DFT results

| formula | system | method | result |
|---|---|---|---|
| AlN (aluminum nitride) | pair made of Zn on the Al site and Zr on the Al site, charge +1, spin 1/2, about Cs symmetry, nucleus: Al with 4 N at 1.87 to 1.90 Å, 1.9 Å from the atom with the most spin, mean of 2 alike | HSE06 hybrid DFT | quadrupole coupling eQVzz/h of ²⁷Al 4.91 MHz; field-gradient asymmetry η 0.43; net spin on the atom (in its Voronoi cell) -0.003 electrons; net s spin on the atom (in its PAW sphere) -0.003 electrons; net p spin on the atom (in its PAW sphere) -0.004 electrons; net d spin on the atom (in its PAW sphere) 0.003 electrons |
| sapphire (alumina) | Ru interstitial defect, charge +1, spin 1/2, about Ci symmetry, nucleus: Al with 6 O at 1.84 to 2.05 Å, 2.84 Å from the atom with the most spin, mean of 2 alike | r2SCAN on HSE06 geometries | quadrupole coupling eQVzz/h of ²⁷Al -1.86 MHz; net spin on the atom (in its Voronoi cell) -0.001 electrons |